{"compound": "α-cristobalite SiO2(101) with 4.9 single silanols per nm²", "system": "band of the O-H stretch of OH bonded to Hf (the higher in wavenumber of 2 such; one mode per cell) at the reacting site after the step Hf-O-H* + SiCl4 → Hf-O-SiCl3* + HCl (earlier: HfCl4 binds at O-H and loses Cl as HCl, then H2O replaces the grafted group's Cl with OH, releasing HCl (three times)), 1.6 nm² cell", "method": "rev-vdW-DF2", "remark": "the product may have lower forms", "average interatomic distance in the bonds that stretch [angstrom]": 0.969}
{"compound": "wurtzite GaN", "space_group": "P63mc", "system": "Sc on Ga's site next to interstitial H, charge +1, Cs symmetry", "method": "RPBE at r2SCAN's lattice", "bond length r(H–N) in the defect centre [angstrom]": 1.030, "H···A distance (A = nearest acceptor faced by the defect H, here N) [angstrom]": 2.218}
{"compound": "interstitial C at the coincidence interface of tetragonal MoSi2(110) with Ru(0001)", "system": "most stable site, one solute atom per 1.24 nm², matched at 7:19 surface cells, rotated by 4.2°, Ru strained by 1.6% and 1.3%", "method": "r2SCAN meta-GGA", "remark": "an idealized interface, with no sites tried inside the Ru", "d_min(C-Ru) at the C solute [angstrom]": 1.94, "d_min(C-Si) at the C solute [angstrom]": 1.96, "d_min(C-Mo) at the C solute [angstrom]": 2.08, "Bader charge of solute C [e]": -1.29, "Voronoi cell volume of the C solute [Å³]": 8.8}
{"compound": "bare amorphous InGaZnO4", "system": "Si atom (bonded to 4 Cl, and to O of the surface) of intact adsorbed SiCl4, coverage 0.86 per nm²", "method": "HSE06 ΔSCF on r2SCAN+rVV10 geometries", "remark": "not checked against measurements; one small patch, and a learned potential made the glass; at best metastable, as a reacted form is lower", "Si 2p3/2 core-level shift with respect to Si bound to 4 Cl atoms in gaseous SiCl4 [eV]": -0.80}
{"compound": "regular Si-O bond near the interface of Al2O3 on Si(001)", "system": "0.0 Å into the Si from interface 1, the upper (001) face of Si against Al2O3, total charge 0, reaction: Si-O + H2 → Si-H + H-O", "method": "r2SCAN meta-GGA", "remark": "one path at one site in one model; only H's modes are counted; not checked against measurements", "vibrational zero-point term in the forward activation barrier for ¹H [eV]": 0.045, "change in forward barrier height due to zero-point energy, deuterated [eV]": 0.032, "ΔZPE of the reverse barrier with hydrogen [eV]": -0.100, "zero-point energy correction to the reverse barrier for deuterium [eV]": -0.071, "ΔZPE of reaction for H [eV]": 0.146, "ZPE correction to the reaction energy (D) [eV]": 0.103}
{"compound": "CH3CH(CH3)CH3 adsorbed on Al-terminated Al3Ti(110)", "method": "detailed balance with unit sticking on r2SCAN+rVV10//rev-vdW-DF2", "remark": "the same calculation in rev-vdW-DF2 missed its lab check on binding energies", "log10 of the desorption rate constant in s⁻¹ at 200 °C": 12.1, "log10 of the desorption rate constant in s⁻¹ at 300 °C": 12.6, "log10 of the desorption rate constant in s⁻¹ at 400 °C": 12.9}
{"compound": "cyclo[C(C(CH)(CH3))CCHC(CH3)(O)CHCH]* on Ru(10-11)", "method": "rev-vdW-DF2", "remark": "this method missed its lab check", "formation energy relative to CH4(g), H2O(g) and H2(g) [eV]": 7.18}
{"compound": "gaseous In(NCO)2⁺", "system": "singlet, cation of: bis(isocyanato)indium", "method": "ωB97X-D3(BJ)", "central atom–ligand distance d(In–N) [angstrom]": 1.906, "angle between two In–N bonds [°]": 168}
{"compound": "gaseous GeH2I", "system": "name: iodogermyl radical", "method": "binary-encounter-Bethe (BEB) theory on Hartree-Fock orbitals with an ωB97M-V threshold", "remark": "not checked against measurements", "⟨σ_ion v⟩ for Maxwellian electrons at kT_e = 2 eV [m³/s]": 5.7e-16, "⟨σ_ion v⟩ for Maxwellian electrons at kT_e = 3 eV [m³/s]": 3.9e-15, "⟨σ_ion v⟩ for Maxwellian electrons at kT_e = 5 eV [m³/s]": 2.1e-14, "⟨σ_ion v⟩ for Maxwellian electrons at kT_e = 10 eV [m³/s]": 9e-14}
{"compound": "fourth intermediate in the aqueous cleavage of the Si-O bond of Si(OSiH3)2F-OSiH3 (a cluster model of SiO2) by NH3", "system": "3 further explicit waters, etchant at 1 mol/L, associative path; at this point: adduct", "method": "ωB97M-V/SMD//B3LYP-D4", "Wiberg bond index of the Si–O bond to the leaving group": 0.35, "charge of the central Si in Knizia's intrinsic atomic orbital scheme [e]": 1.84, "IAO charge q(O) of the leaving atom [e]": -0.83, "bond order (Wiberg) of the new Si–N linkage": 0.44}
{"compound": "cubic tantalum carbide", "method": "r2SCAN+SOC", "remark": "not checked against measurements", "SF, summed over both spins [Å⁻²]": 43.6, "average Fermi velocity [×10⁵ m/s]": 10.1, "Fermi-level DOS per atom [states/(eV atom)]": 0.300}
{"compound": "H2O on clean Ti(0001)", "system": "coverage 0.84 per nm², intact", "method": "RPBE", "remark": "the same calculation in r2SCAN+rVV10 missed its lab check; the slab's magnetism is unchecked; at best metastable, as a reacted form is lower in r2SCAN+rVV10", "Ead (negative values indicate attraction to the surface) [eV]": -0.38}
{"compound": "amorphous In-Zn mixed oxide with a molar In-to-Zn ratio of 1:2", "system": "O atom (bonded to 2 In and 2 Zn at 1.96 to 2.20 Å), defect-free, quenched sample 2", "method": "HSE06 on r2SCAN geometries", "remark": "such values missed their lab check; a learned potential made the glass", "¹⁷O quadrupolar coupling constant C_Q [MHz]": 1.87}
{"compound": "a free-standing (110) film of 5 cation layers cut from α-PbO2-type (Pbcn) SnO2", "system": "indexed on a 4.7 × 5.7 × 5.2 Å cell, bare", "method": "r2SCAN+rVV10", "remark": "not checked against measurements", "mean cation Bader charge QB in cation layer 1 from the surface, averaged over the upper and lower faces [e]": 2.52, "mean cation Bader charge QB in cation layer 2 from the surface, averaged over the upper and lower faces [e]": 2.60, "mean cation Bader charge QB in cation layer 3 from the surface, averaged over the upper and lower faces [e]": 2.60}
{"compound": "bare Mo(110)", "system": "MoO2Cl2 adsorbed on a full inhibitor layer of trichloro(propyl)silane (bound by Si(nPr)Cl3 → SiC3H7* + 3 Cl*; 2.0 per nm²), 1.54 nm² cell, gas at 10 Pa", "method": "transition-state theory on rev-vdW-DF2//r2SCAN+rVV10", "remark": "not checked against measurements; it binds more strongly between the inhibitors; rates may be too high at low temperature; with estimated vibrations", "base-10 logarithm of the equilibrium fractional coverage of the intact adsorbate at 400 °C, without reactions": -9.5}
{"compound": "isolated B⁰–Se⁰ atom pair", "system": "lowest electronic state found, spin-unrestricted", "method": "scalar-relativistic r2SCAN", "S² expectation value at an internuclear distance of 1.4 Å": 0.76, "S² expectation value at an internuclear distance of 1.5 Å": 0.77}